r²SCAN+rVV10 predicts that the reaction Si-O + HF → Si-F + H-O of one molecule with one Si-O bond in amorphous phase of Zn₂SiO₄ (at one 1.64 Å bond picked for a low transition state, with the attacked Si bonded to 4 O, and the leaving O to 1 Si and 2 Zn at angles of 108° and 125° to the bond, at the transition state) (remark: a learned potential made the glass; other bonds change too; a higher saddle may lie on the way) has a Si(attacked)–O(leaving) distance of 1.74 angstrom, an internuclear distance r between the attacked silicon and the fluorine of the attacking molecule of 1.99 angstrom, a separation between the incoming molecule's F and the transferred H of 1.97 angstrom and a leaving O–transferred H separation of 0.98 angstrom.
r²SCAN+rVV10 gives the reaction Si-O + HF → Si-F + H-O of one molecule with one Si-O bond in methyl-terminated OSG (SiCOH) with Me/Si = 1.0 (Si₂₂C₂₂O₃₃H₆₆ cell) (once the molecule has reacted with one 1.64 Å bond chosen for a low TS, where the attacked Si had bonds to 2 O and 2 C, and the leaving O to 2 Si with a bond angle of 137°) (remark: the glass is a bond-switching model) a Si(attacked)–O(leaving) distance of 3.31 angstrom, an internuclear distance r between the attacked silicon and the fluorine of the attacking molecule of 1.63 angstrom, a separation between the incoming molecule's F and the transferred H of 1.79 angstrom and a leaving O–transferred H separation of 0.97 angstrom.
r²SCAN+rVV10 predicts that the reaction Si-O + H2S → Si-SH + H-O of one molecule with one Si-O bond in amorphous phase of SiO₂ (at one 1.64 Å bond picked for a low product, with the attacked Si bonded to 4 O, and the leaving O to 2 Si at an angle of 128° to the bond, with the molecule beside it, before it reacts) (remark: a learned potential made the glass) has a Si(attacked)–O(leaving) distance of 1.64 angstrom, an internuclear distance r between the attacked silicon and the sulfur of the attacking molecule of 4.49 angstrom, a separation between the incoming molecule's S and the transferred H of 1.34 angstrom and a leaving O–transferred H separation of 2.33 angstrom.
r²SCAN+rVV10 predicts that the reaction Si-O + H2 → Si-H + H-O of one molecule with one Si-O bond in amorphous Si2N2O (at one 1.65 Å bond picked as typical, with the attacked Si bonded to 1 O and 3 N, and the leaving O to 2 Si at an angle of 115° to the bond, with the molecule beside it, before it reacts) (remark: a learned potential made the glass) has a Si(attacked)–O(leaving) distance of 1.65 angstrom, a Si–H attack distance (target atom to the attacking atom of the molecule) of 2.90 angstrom, a r(attacking H···transferred H) of 0.74 angstrom and a leaving O–transferred H separation of 2.41 angstrom.
r²SCAN+rVV10 gives the reaction Si-O + CH3OH → Si-OCH3 + H-O of one molecule with one Si-O bond in Si₂₇C₁₈O₄₅H₅₄ model of organosilicate glass (SiCOH) with a methyl-to-silicon ratio of 2:3 (at one 1.63 Å bond picked for a low transition state and for a low product, with the attacked Si bonded to 4 O, and the leaving O to 2 Si at an angle of 126° to the bond, with the molecule beside it, before it reacts) (remark: the glass is a bond-switching model) a Si(attacked)–O(leaving) distance of 1.63 angstrom, an internuclear distance r between the attacked silicon and the oxygen of the attacking molecule of 4.43 angstrom, a separation between the incoming molecule's O and the transferred H of 0.97 angstrom and a leaving O–transferred H separation of 4.17 angstrom.
r²SCAN+rVV10 predicts that the reaction Si-O + H2O → Si-OH + H-O of one molecule with one Si-O bond in amorphous Y2Si2O7 (at one 1.62 Å bond picked for a low transition state, with the attacked Si bonded to 4 O, and the leaving O to 1 Si and 2 Y at angles of 94° and 126° to the bond, with the molecule beside it, before it reacts) (remark: a learned potential made the glass; other bonds change too) has a Si(attacked)–O(leaving) distance of 1.63 angstrom, an internuclear distance r between the attacked silicon and the oxygen of the attacking molecule of 3.09 angstrom, a separation between the incoming molecule's O and the transferred H of 0.97 angstrom and a leaving O–transferred H separation of 2.57 angstrom.
r²SCAN+rVV10 gives the reaction Si-O + NH3 → Si-NH2 + H-O of one molecule with one Si-O bond in amorphous MgSiO3 (at one 1.63 Å bond picked as typical, with the attacked Si bonded to 4 O, and the leaving O to 2 Si at an angle of 125° to the bond, in the product) (remark: a learned potential made the glass; other bonds change too) a Si(attacked)–O(leaving) distance of 3.37 angstrom, an internuclear distance r between the attacked silicon and the nitrogen of the attacking molecule of 1.77 angstrom, a separation between the incoming molecule's N and the transferred H of 2.54 angstrom and a leaving O–transferred H separation of 0.97 angstrom.
r²SCAN+rVV10 predicts that the reaction Si-O + HCl → Si-Cl + H-O of one molecule with one Si-O bond in phosphosilicate glass (P/Si molar ratio 0.125, simulated as Si₃₂P₄O₇₄) (with the unreacted molecule near a typical 1.61 Å bond between the Si to be attacked (4 O neighbors) and the leaving O (2 Si neighbors, bond angle 158°)) (remark: the glass is a bond-switching model) has a Si(attacked)–O(leaving) distance of 1.61 angstrom, an internuclear distance r between the attacked silicon and the chlorine of the attacking molecule of 4.04 angstrom, a separation between the incoming molecule's Cl and the transferred H of 1.30 angstrom and a leaving O–transferred H separation of 3.97 angstrom.
r²SCAN+rVV10 gives the reaction Si-O + HBr → Si-Br + H-O of one molecule with one Si-O bond in CH₂-bridged OSG (SiCOH) with CH₂ at 25% of the bridging sites (modeled as Si₃₂C₁₆O₄₈H₃₂) (at one 1.62 Å bond picked for a low product, with the attacked Si bonded to 4 O, and the leaving O to 2 Si at an angle of 131° to the bond, with the molecule beside it, before it reacts) (remark: the glass is a bond-switching model) a Si(attacked)–O(leaving) distance of 1.62 angstrom, an internuclear distance r between the attacked silicon and the bromine of the attacking molecule of 5.07 angstrom, a separation between the incoming molecule's Br and the transferred H of 1.44 angstrom and a leaving O–transferred H separation of 5.99 angstrom.
r²SCAN+rVV10 predicts that the reaction Si-O + H2O → Si-OH + H-O of one molecule with one Si-O bond in amorphous phase of HfSiO₄ (at one 1.61 Å bond picked as typical, with the attacked Si bonded to 4 O, and the leaving O to 1 Si and 2 Hf at angles of 96° and 159° to the bond, at the transition state) (remark: a learned potential made the glass; other bonds change too; the attacked bond doesn't fully break) has a Si(attacked)–O(leaving) distance of 1.68 angstrom, an internuclear distance r between the attacked silicon and the oxygen of the attacking molecule of 2.78 angstrom, a separation between the incoming molecule's O and the transferred H of 1.64 angstrom and a leaving O–transferred H separation of 1.01 angstrom.
r²SCAN+rVV10 gives the reaction Si-O + H2 → Si-H + H-O of one molecule with one Si-O bond in fluorosilicate glass (SiOF) with 7 atomic percent fluorine (model composition Si₃₆F₈O₆₈) (with the unreacted molecule near a typical 1.62 Å bond between the Si to be attacked (4 O neighbors) and the leaving O (2 Si neighbors, bond angle 128°)) (remark: the glass is a bond-switching model) a Si(attacked)–O(leaving) distance of 1.62 angstrom, a Si–H attack distance (target atom to the attacking atom of the molecule) of 4.31 angstrom, a r(attacking H···transferred H) of 0.75 angstrom and a leaving O–transferred H separation of 3.32 angstrom.
r²SCAN+rVV10 predicts that the reaction Si-O + H2O → Si-OH + H-O of one molecule with one Si-O bond in amorphous phase of Si₄O₅N₂ (with the unreacted molecule near a typical 1.62 Å bond between the Si to be attacked (4 O neighbors) and the leaving O (2 Si neighbors, bond angle 128°)) (remark: a learned potential made the glass) has a Si(attacked)–O(leaving) distance of 1.62 angstrom, an internuclear distance r between the attacked silicon and the oxygen of the attacking molecule of 3.55 angstrom, a separation between the incoming molecule's O and the transferred H of 0.97 angstrom and a leaving O–transferred H separation of 4.09 angstrom.